DFT results

Compound  Space group  Case  Method  Remark  Result  measured
InRhHf₄  P4/mmm  -  rev-vdW-DF2  -  calculated band gap 0.00 eV  -
HfMg₄SiO₈  F-43m  -  WC  -  volume 10.6 Å³ per atom  -
CuSiO₃  Pmma  -  PBEsol+DMFT  not the ground state  largest lasting moment of a d shell in the paramagnet 0.856 μB; largest instantaneous moment of a d shell 0.937 μB  -
Ga2Sb4N3As3  Pmm2  on the lattice of Ga2Al4N3As3  PET-OMAD-S (machine-learned potential)  without LO-TO splitting  top optical phonon 628 cm⁻¹  -
ordered Cd₀.₂Zn₀.₈Te₀.₈S₀.₂  I-4  -  DFT (r2SCAN)  -  lowest optical phonon at the zone centre (negative if imaginary) 58.24 cm⁻¹  -
ZrIrCu  Cmcm  -  hybrid DFT (HSE06)  -  density of states within about 0.2 eV of the Fermi level 0.467 states/eV per atom; shear modulus (Hill average) 60.07 GPa; Young's modulus (Hill average) 162.3 GPa; Poisson's ratio (Hill average) 0.351; longitudinal speed of sound in a polycrystal 4.721 km/s; transverse speed of sound in a polycrystal 2.262 km/s  -
epsilon1-Cu3Ge  Pmmn  +1.5% biaxial strain in the (001) plane, other dimensions held  PET-OMat-S (machine-learned potential)  -  energy relative to the unstrained cell 4.466 meV/atom; mean in-plane stress, positive in tension 3.567 GPa  -
rhombohedral Bi2Te3  R-3m  -1.2% uniaxial strain along [1-100]  HISS  -  calculated band gap 1.00 eV  unstrained Bi2Te3 (R-3m): band gap 0.15 eV (300 K)
LiO₈  C2/m  -  DFT (LDA)  -  density of states within about 0.2 eV of the Fermi level 0.261 states/eV per atom  -
HfLuSbO₆  P312  fixed LaHfSbO₆ cell  DFT (PBEsol)  -  static permittivity 32.4  -
Ga₂In₂BNP₄  Cm  -  PET-OMAD-S (machine-learned potential)  -  shear modulus (Hill average) 46.50 GPa; Young's modulus (Hill average) 118.9 GPa; highest zone-centre vibration of the computed cell 864.5 cm⁻¹; energy of mixing from Ga4BNP4 and In4BNP4 in the Cm structure 31.92 meV/atom; Poisson's ratio (Hill average) 0.279; longitudinal speed of sound in a polycrystal 5.623 km/s  -
SiGe4C  P3m1  -  GFN1-xTB (tight binding)  -  lowest optical phonon at the zone centre (negative if imaginary) 47.78 cm⁻¹  -